Computed values

LiRh3 (space group Imm2), structure optimized with r2SCAN, axes chosen so that b > c > a | r²SCAN + spin-orbit coupling | ballistic conductance per unit area across the (001) plane: 1.01 ×10¹⁵ S/m² | ballistic conductance per unit area across the (100) plane: 1.38 ×10¹⁵ S/m² | ballistic conductance per unit area across the (010) plane: 0.768 ×10¹⁵ S/m² | ballistic conductance per unit area across the (110) plane: 1.36 ×10¹⁵ S/m² | ballistic conductance per unit area across the (101) plane: 1.30 ×10¹⁵ S/m² | ballistic conductance per unit area across the (011) plane: 0.997 ×10¹⁵ S/m²
fcc copper, F interstitial migration, path: the lowest for long-range travel | RPBE | activation barrier for hopping: 0.16 eV
a free-standing (101) film of 5 cation layers cut from tetragonal (P42/nmc) Hf0.5Zr0.5O2, indexed on a 3.6 × 3.6 × 5.2 Å cell, Hf and Zr in alternate planes, with 5 H2O taken up on each face per 45 Å² cell | LDA on r²SCAN+rVV10 geometries (remark: not checked against measurements) | excess energy over the bulk monoclinic (P21/c) polymorph and free H2O molecules at 0 K: -209.4 meV per cation | parent-crystal ΔE vs. bulk monoclinic (P21/c): 84.7 meV per cation
hydroxylated α-cristobalite SiO2(101) with 4.9 single silanols per nm², reaction O-SiMe3* + H2O → O-H* + SiMe3(OH) (inhibitor's displacement; following O-H* + SiMe3(NMe2) → O-SiMe3* + HNMe2; the grafted Si is bonded to one O of the surface), 1.63 nm² simulation cell | ωB97M-V//r²SCAN+rVV10 with a CCSD(T) cluster correction (remark: not checked against measurements) | Ea from the adsorbed state: 1.80 eV | ETS − E(separated reactants): 1.18 eV | ΔE‡_rev (adsorbed products): 1.47 eV
otherwise clean 1 ML Ge/Si(001)-(2×1), reaction SiH2CH3* → SiH(CH3)* + H* (decomposition of an adsorbed fragment; the group's H moves to a surface Ge atom that is three or more bonds from its site, and its Si atom bonds to a surface Ge atom that is two bonds from its site) at the two atoms of one dimer (Ge-SiH2CH3 and Ge-H), 2.36 nm² simulation cell | transition-state theory on rev-vdW-DF2//r²SCAN+rVV10 (remark: r2SCAN+rVV10 missed its lab check on barriers; a state with two lone dangling bonds may have a lower, spin-polarized form; the saddle may be that of another motion) | log10 of the rate constant in s⁻¹ at 400 °C: 2.4 | log10 of the rate constant in s⁻¹ at 600 °C: 4.7 | log10 of the rate constant in s⁻¹ at 800 °C: 6.2 | log10 of the rate constant in s⁻¹ at 1000 °C: 7.2
CH2CHC(C)O* dissociation to CHCHC(C)O* + H* at the (321) surface of molybdenum | RPBE//rev-vdW-DF2 (remark: not checked against measurements) | reaction energy E_rxn, non-interacting separate adsorbates: -0.23 eV
bare m-HfO2(-111) surface, O atom (in ClMoO2; bonded to Mo, and to Hf of the surface; O-Mo 1.76 Å, O-surface Hf 2.29 Å) of the adsorbed product of the step MoO2Cl2 → MoO2Cl* + Cl*, adsorbed at an areal density of 0.76/nm² | r²SCAN ΔSCF on r²SCAN+rVV10 geometries (remark: not checked against measurements; the product may have lower forms) | EB(O 1s) − EB(O 1s, O bonded to Mo in MoO2Cl2 gas): -1.85 eV | initial-state term of ΔEB(O 1s) relative to O attached to Mo in MoO2Cl2 gas: -0.30 eV | final-state relaxation contribution to the O 1s chemical shift from oxygen bonded to molybdenum in the free MoO2Cl2 molecule: -1.55 eV
SnS-structured SnS in the monolayer limit, at +4% strain along the zigzag axis with the other axis held, in a form with the cell's two metals shifted opposite ways, on the polar form's lattice | r²SCAN+rVV10 (remark: not checked against measurements) | ΔE vs. the polar structure: 74.32 meV per 4-atom cell
reaction of MoO2Cl2(g) with 5 SiH4(g) to give MoSi2(s), SiCl2(g), 2 SiO(g) and 10 H2(g) | ωB97M-V with measured sublimation enthalpies and rev-vdW-DF2's formation energy of the solid (remark: this method missed its lab check) | reaction enthalpy at 298 K: -0.52 eV
clean W(110), reaction benzotriazole → C6H4N3* + H* (by C-H scission), 1.13 nm² periodic slab model | r²SCAN+rVV10 | atoms-in-molecules (AIM) charge of the reacting W atom at the transition state: 0.28 e | atoms-in-molecules (AIM) charge of the reacting C atom at the transition state: -0.41 e | atoms-in-molecules (AIM) charge of the reacting H atom at the transition state: -0.10 e
4H-polytype SiC(0001) covered by H, reaction Al(CH3)3(g) + H* → Al(CH3)2* + CH4(g) (exchange with a surface group; the two bonds swap partners) at a surface Si atom, 0.98 nm² simulation cell | HSE06-D3(BJ)//r²SCAN+rVV10 (remark: not checked against measurements) | Ea from the adsorbed state: 1.59 eV | ETS − E(separated reactants): 1.06 eV | ΔE‡_rev (adsorbed products): 1.72 eV | overall energy barrier including desorption (largest rise from any state to a later one): 1.59 eV
reaction Ni(iPr-amd)* + H* → Ni* + HiPr-amd* on Ni/Si-terminated NiSi(111), HiPr-amd: N,N'-diisopropylacetamidine, iPr-amd: N,N'-diisopropylacetamidinate | RPBE//rev-vdW-DF2 (remark: no saddle was found on the path) | E_max(proposed path) − ΣE(separately adsorbed reactants): 1.67 eV
reaction Ru(dmbd)* → Ru* + dmbd* on Ru(10-15), dmbd: 2,3-dimethylbutadiene | rev-vdW-DF2 (remark: this method missed its lab check) | intrinsic activation energy of the surface step, from the adsorbed reactant: 0.39 eV
gas-phase dissociation GaMe2(AsH3)⁺ → GaMe(AsH3)⁺ + CH3 | ωB97M-V//ωB97X-D3(BJ) (remark: not checked against measurements) | dissociation energy at 0 K: 3.31 eV
hydroxylated monoclinic ZrO2(-111), with 4.5 bridging OH per nm², band of the bend of OH bonded to two Zr (the higher in wavenumber of 2 such; 4 modes per cell) at the reacting site before the step O-H* + MoO2Cl2 → O-MoO2Cl* + HCl, 1.3 nm² cell | DFT-PBEsol (remark: not checked against measurements; rough, from few k-points) | infrared intensity per cell, sum of the two in-plane polarizations: 590 km/mol
amorphous In-Ga-O with In:Ga = 1:5, Ga atom (neighbours O at 1.80, 1.93, 2.11 and 2.23 Å; H at 1.56 Å; nearest metal Ga at 2.89 Å; 1.56 Å from the defect) at interstitial H (charge -1; as H on metal; nearest metals Ga at 1.6 Å, Ga at 2.0 Å, Ga at 2.4 Å, In at 3.1 Å and Ga at 3.2 Å) | DFT-r2SCAN (remark: not checked against measurements; a learned potential made the glass; usually not the lowest form at this charge; without the cell's charged background, about 0.2 eV higher per unit of positive charge; with the core hole its sign may differ) | initial-state Ga 1s core-level binding energy shift relative to the Ga average in the defect-free film: -0.06 eV | initial-state ΔBE(Ga 1s) vs. the same atom without the defect: -0.03 eV